| formula | case | theory | result |
|---|---|---|---|
| product complex of the gas-phase protolysis RhCp(CO)2 + HBr → RhBr(CO)2 + CpH | 2S+1 = 1 | ωB97X-D3(BJ) | H-C distance (bond that the reaction forms) 1.10 Å; H-C Mayer bond order (bond that the reaction forms) 0.92 |
| the transition state of the gas-phase protolysis Pt(CH3)Cp(OH)2 + H2O → PtCp(OH)3 + CH4 | singlet path | ωB97X-D3(BJ) | H-C distance (forming bond) 1.33 Å; H-C Mayer bond order (forming bond) 0.52 |
| product complex of the gas-phase protolysis Ru(C2H5)Cp(CO)2 + HBr → Ru(C2H5)Br(CO)2 + CpH | 2S+1 = 1 | ωB97X-D3(BJ) | H-C distance (bond that the reaction forms) 1.10 Å; H-C Mayer bond order (bond that the reaction forms) 0.92 |
| post-reactive complex in the gas-phase reaction of Rh(CH<sub>2</sub>CHCH<sub>2</sub>)(CO)<sub>2</sub> with PH<sub>3</sub> to give Rh(PH<sub>2</sub>)(CO)<sub>2</sub> and CH<sub>3</sub>CHCH<sub>2</sub> | 2S+1 = 1 | ωB97X-D3(BJ) | H-C distance (bond that the reaction forms) 1.10 Å; H-C Mayer bond order (bond that the reaction forms) 0.96 |
| gas-phase protolysis Pt(CH3)(NH2)2Cp + NH3 → Pt(NH2)3Cp + CH4 | - | ωB97X-D3(BJ) | H-C distance (new bond in the second product) 1.10 Å; H-C Mayer bond order (new bond in the second product) 1.00 |
| the transition state of the gas-phase protolysis Sc(MeCp)3 + N2H4 → Sc(NH2NH)(MeCp)2 + MeCpH | singlet path; MeCpH: 1-methylcyclopentadiene | ωB97X-D3(BJ) | H-C distance (forming bond) 1.37 Å; H-C Mayer bond order (forming bond) 0.53 |
| initial complex formed between Al(CH<sub>3</sub>O)(CH<sub>3</sub>)Cl and CH<sub>3</sub>OH in the gas phase before protolytic cleavage to Al(CH<sub>3</sub>O)<sub>2</sub>Cl and CH<sub>4</sub> | 2S+1 = 1 | ωB97X-D3(BJ) | H-C distance (bond that the reaction forms) 3.27 Å; H-C Mayer bond order (bond that the reaction forms) 0.00 |
| product complex of the gas-phase silylation NbH3Cp2 + SiH4 → NbH3(SiH3)Cp + CpH | 2S+1 = 1 | ωB97X-D3(BJ) | H-C distance (bond that the reaction forms) 1.10 Å; H-C Mayer bond order (bond that the reaction forms) 0.95 |
| initial complex formed between B(CH<sub>3</sub>)<sub>3</sub> and N<sub>2</sub>H<sub>4</sub> in the gas phase before protolytic cleavage to B(CH<sub>3</sub>)<sub>2</sub>(NHNH<sub>2</sub>) and CH<sub>4</sub> | 2S+1 = 1 | ωB97X-D3(BJ) | H-C distance (bond that the reaction forms) 2.68 Å; H-C Mayer bond order (bond that the reaction forms) 0.00 |
| transition state of the gas-phase protolysis SiH(CH3)3 + CH3C(O)OH → SiH(CH3)2(OC(CH3)(O)) + CH4 | reaction path with spin multiplicity 1 | ωB97X-D3(BJ) | H-C distance (forming bond) 1.35 Å; H-C Mayer bond order (forming bond) 0.47 |
| gas-phase protonolysis TS for B(CH<sub>3</sub>)(NH<sub>2</sub>)<sub>2</sub> + NH<sub>3</sub> → B(NH<sub>2</sub>)<sub>3</sub> + CH<sub>4</sub> | reaction path with spin multiplicity 1 | ωB97X-D3(BJ) | H-C distance (forming bond) 1.45 Å; H-C Mayer bond order (forming bond) 0.40 |
| transition state of the gas-phase protolysis Rh(CH2CHCHCH2)Cp + CH3OH → Rh(CH2CHCHCH2)(CH3O) + CpH | reaction path with spin multiplicity 1 | ωB97X-D3(BJ) | H-C distance (forming bond) 1.32 Å; H-C Mayer bond order (forming bond) 0.56 |
| the transition state of the gas-phase protolysis InCp + CH3CH2OH → In(CH3CH2O) + CpH | singlet path | ωB97X-D3(BJ) | H-C distance (forming bond) 1.31 Å; H-C Mayer bond order (forming bond) 0.58 |